With r²SCAN ΔSCF on r²SCAN+rVV10 geometries, we obtain for a Hf atom (in C9H17HfN2O3; bonded to 2 N and 5 C, and to 2 O of the surface) of the adsorbed product of the step O-Hf(C5H5)(NMe2)2* + O3 → O-Hf(C5H5)(NMe2)(NMeCH2-OOOH)* (earlier: HfCp(NMe2)3 binds at O-H and loses NMe2 as HNMe2) on hydroxylated monoclinic HfO2(-111), with 2.3 terminal OH and 2.3 bridging OH per nm² (coverage 0.76 per nm²) (remark: its lab check passed, but had no case like this; its calibration, in a metal, may not carry over; the product may have lower forms; less sure for a transition metal in a compound) a binding energy E_b of the hafnium 4f7/2 level with respect to the vacuum level of the surface without adsorbates (calibrated to one measured line) of 21.21 eV. Calculations on a Hf atom (in C9H24HfN3; bonded to 3 N, and to N of the surface) of the adsorbed product of the step Hf(NEtMe)4 → Hf(NEtMe)3* + NEtMe* on bare TiN(100) surface (θ = 0.86 nm⁻²) with RPBE ΔSCF on r²SCAN+rVV10 geometries (remark: its lab check passed, but had no case like this; its calibration, in a metal, may not carry over; the product may have lower forms; less sure for a transition metal in a compound) yield a Hf 4f7/2 BE (vs. E_F, one-point calibration to experiment) of 15.61 eV. Calculations on a Hf atom (in Cl3Hf; bonded to 3 Cl, and to 2 O and Mo of the surface) of the adsorbed product of the step HfCl4 → HfCl3* + Cl* on Mo(110), with half a layer of O in threefold hollows (2×1) (coverage 0.89 per nm²) with r²SCAN ΔSCF on r²SCAN+rVV10 geometries (remark: its lab check passed, but had no case like this; its calibration, in a metal, may not carry over; the product may have lower forms; less sure for a transition metal in a compound) yield a Hf 4f7/2 BE (vs. E_F, one-point calibration to experiment) of 16.31 eV. Calculations on a Hf atom (in Cl3Hf; bonded to 3 Cl, and to 2 N of the surface) of the adsorbed product of the step N-H* + HfCl4 → N-HfCl3* + HCl on (10-10)-oriented GaN whose outermost Ga atoms each carry one NH2 and whose outermost N atoms each carry one H (θ = 1.01 nm⁻²) with HSE06 ΔSCF on r²SCAN+rVV10 geometries (remark: its lab check passed, but had no case like this; its calibration, in a metal, may not carry over; the product may have lower forms; less sure for a transition metal in a compound) yield a binding energy E_b of the hafnium 4f7/2 level with respect to the vacuum level of the surface without adsorbates (calibrated to one measured line) of 20.54 eV. Calculations on a Hf atom (in HfI3; bonded to 3 I, and to Cl of the surface) of reacted HfI4 (split into ClHfI3 (with Cl from the slab, with no bond to the surface) and I (on Si)) on Si(100)-(2×1), with one Cl on each dimer atom (coverage 0.85 per nm²) with r²SCAN ΔSCF on r²SCAN+rVV10 geometries (remark: its lab check passed, but had no case like this; its calibration, in a metal, may not carry over; other products may be lower; less sure for a transition metal in a compound) yield a binding energy E_b of the hafnium 4f7/2 level with respect to the vacuum level of the surface without adsorbates (calibrated to one measured line) of 22.55 eV. With r²SCAN ΔSCF on r²SCAN+rVV10 geometries, we obtain for a Hf atom (bonded to 4 O, and to O of the surface) of intact adsorbed Hf(OEt)4 on surface-hydroxylated (0001) α-Al2O3 (areal density of bridging OH = 15.3 nm⁻²) (θ = 0.73 nm⁻²) (remark: its lab check passed, but had no case like this; its calibration, in a metal, may not carry over; less sure for a transition metal in a compound) a binding energy E_b of the hafnium 4f7/2 level with respect to the vacuum level of the surface without adsorbates (calibrated to one measured line) of 20.87 eV. Calculations on a Hf atom (in C6H18HfN3; bonded to 3 N, and to 2 O of the surface) of the adsorbed product of the step O-H* + Hf(NMe2)4 → O-Hf(NMe2)3* + HNMe2 on hydroxylated wurtzite ZnO(0001), with 5.6 bridging OH per nm² (coverage 0.92 per nm²) with r²SCAN ΔSCF on r²SCAN+rVV10 geometries (remark: its lab check passed, but had no case like this; the slab has an unscreened polarization field; the slab's own field lowers the top's lines by roughly 0.2 eV against the substrate's; its calibration, in a metal, may not carry over; the product may have lower forms; less sure for a transition metal in a compound) yield a binding energy E_b of the hafnium 4f7/2 level with respect to the vacuum level of the surface without adsorbates (calibrated to one measured line) of 18.54 eV. Calculations on a Hf atom (in Cl3H2HfO3Si; bonded to O and 3 Cl, and to O of the surface) of the adsorbed product of the step Si-O-H* + HfCl4 → Si-O-HfCl3* + HCl (earlier: SiCl4 binds at O-H and loses Cl as HCl, then H2O replaces the grafted group's Cl with OH, releasing HCl (three times)) on α-cristobalite SiO2(101) surface with 4.9 single silanol groups per nm² (θ = 0.61 nm⁻²) with r²SCAN ΔSCF on r²SCAN+rVV10 geometries (remark: its lab check passed, but had no case like this; its calibration, in a metal, may not carry over; the product may have lower forms; less sure for a transition metal in a compound) yield a binding energy E_b of the hafnium 4f7/2 level with respect to the vacuum level of the surface without adsorbates (calibrated to one measured line) of 23.05 eV. Calculations on a Hf atom (in C6H19HfN4; bonded to 3 N, and to 2 N of the surface) of the adsorbed product of the step N-Hf(NEtMe)3* + N2H4 → N-Hf(NEtMe)2(NHNH2)* + HNEtMe (earlier: Hf(NEtMe)4 binds at N-H and loses NEtMe as HNEtMe) on (0001) face of beta-Si3N4 bearing 6.0 NH2 and 6.0 NH species per square nanometre (θ = 0.67 nm⁻²) with HSE06 ΔSCF on r²SCAN+rVV10 geometries (remark: its lab check passed, but had no case like this; its calibration, in a metal, may not carry over; the product may have lower forms; less sure for a transition metal in a compound) yield a binding energy E_b of the hafnium 4f7/2 level with respect to the vacuum level of the surface without adsorbates (calibrated to one measured line) of 19.14 eV. Calculations on a Hf atom (in C6H18HfN3; bonded to 3 N, and to Si of the surface) of the adsorbed product of the step Si-H* + Hf(NMe2)4 → Si-Hf(NMe2)3* + HNMe2 on 4H-SiC(0001) slab with one H atom bonded to each top-layer Si atom (θ = 1.02 nm⁻²) with r²SCAN ΔSCF on r²SCAN+rVV10 geometries (remark: its lab check passed, but had no case like this; its calibration, in a metal, may not carry over; the product may have lower forms; less sure for a transition metal in a compound) yield a binding energy E_b of the hafnium 4f7/2 level with respect to the vacuum level of the surface without adsorbates (calibrated to one measured line) of 20.61 eV. With r²SCAN ΔSCF on r²SCAN+rVV10 geometries, we obtain for a Hf atom (in Cl3Hf; bonded to 3 Cl, and to 2 O of the surface) of the adsorbed product of the step HfCl4 → HfCl3* + Cl* on clean (-111)-oriented monoclinic ZrO2 surface (θ = 0.75 nm⁻²) (remark: its lab check passed, but had no case like this; its calibration, in a metal, may not carry over; the product may have lower forms; less sure for a transition metal in a compound) a binding energy E_b of the hafnium 4f7/2 level with respect to the vacuum level of the surface without adsorbates (calibrated to one measured line) of 22.11 eV. With PBEsol ΔSCF on r²SCAN+rVV10 geometries, we obtain for a Hf atom (in Cl3Hf; bonded to 3 Cl, and to 2 O of the surface) of the adsorbed product of the step O-H* + HfCl4 → O-HfCl3* + HCl on (10-10)-oriented AlN whose outermost Al atoms each carry one OH and whose outermost N atoms each carry one H (θ = 1.08 nm⁻²) (remark: its lab check passed, but had no case like this; the surface is metastable, as it has a lower form; its calibration, in a metal, may not carry over; the product may have lower forms; less sure for a transition metal in a compound) a binding energy E_b of the hafnium 4f7/2 level with respect to the vacuum level of the surface without adsorbates (calibrated to one measured line) of 21.28 eV.